Computed values

According to DFT-r2SCAN, the (103) face of Mn$_2$Ga$_3$ in No. 123 has a γ$_{surf}$ of 1.17 J m⁻².
At the DFT-r2SCAN level, Al3BO6 in Pnma shows a density ρ of 3.77 g/cc, a signed distance to the hull of all other phases (positive above) of 15 meV/atom and a crystal binding energy relative to isolated atoms of 6.53 eV per atom.